Computed values

According to transition-state theory on r²SCAN+rVV10, the reaction Hf(NMe2)4 → HfC8H24N4(H)* (in which the surface's O-H bond parts, with what it took from the surface in brackets; Hf(NMe2)4 = tetrakis(dimethylamido)hafnium) at a full inhibitor layer of benzotriazole (bound by benzotriazole + OH* → C6H4N3* + H2O; 4.2 per nm²) on amorphous HfO2 with 6.7 OH per nm² (1.19 nm² cell, gas at 10 Pa) (remark: not checked against measurements; a product has no bond to the surface, and might desorb; includes a rearrangement of the surface; one patch of a glass that a learned potential made; other bonds change too; the inhibitors move aside, over an unknown barrier; with estimated vibrations) has a log10 of the site-normalized net reaction rate in s⁻¹ at 150 °C, with competing channels neglected of -23.4, a log10 of the site-normalized net reaction rate in s⁻¹ at 250 °C, with competing channels neglected of -20.0 and a log10 of the site-normalized net reaction rate in s⁻¹ at 350 °C, with competing channels neglected of -17.6. At the transition-state theory on r²SCAN+rVV10 level, the reaction [C7H5O2]* + MoCl5 → Cl* + [C7H5O2]MoCl4 at a full inhibitor layer of benzoic acid (bound by PhCOOH + OH* → C7H5O2* + H2O; 3.4 per nm²), less one molecule per cell, on a-SiO2 with an OH site density of 4.1 sites/nm² (in-plane cell area 1.45 nm², pressure of the gas 10 Pa) (remark: not checked against measurements; one patch of a glass that a learned potential made; the slab has a lower form; with estimated vibrations) shows a log10 of the site-normalized net reaction rate in s⁻¹ at 250 °C, with competing channels neglected of -10.4, a log10 of the site-normalized net reaction rate in s⁻¹ at 400 °C, with competing channels neglected of -8.4 and a log10 of the site-normalized net reaction rate in s⁻¹ at 550 °C, with competing channels neglected of -7.1. According to transition-state theory on rev-vdW-DF2//r²SCAN+rVV10, the reaction Hf(MeCp)2Me2 → Hf(MeCp)Me2* + MeCp* (Hf(MeCp)2Me2 = dimethylbis(methylcyclopentadienyl)hafnium) at a full inhibitor layer of butanethiol (bound by BuSH → C4H9S* + ½ H2; 6.1 per nm²) on W(110) (clean surface) (in-plane cell area 1.48 nm², pressure of the gas 10 Pa) (remark: not checked against measurements; a structure isn't fully relaxed; a surface atom is drawn up, over an unknown barrier; from a constrained structure, not a true saddle; its electronic state is in doubt; the final products' energy is unknown; the inhibitors move aside, over an unknown barrier; the top may be a constrained point on the way into the layer; with estimated vibrations) has a log10 of the site-normalized net reaction rate in s⁻¹ at 150 °C, with competing channels neglected of -111.6, a log10 of the site-normalized net reaction rate in s⁻¹ at 250 °C, with competing channels neglected of -90.9 and a log10 of the site-normalized net reaction rate in s⁻¹ at 350 °C, with competing channels neglected of -76.8.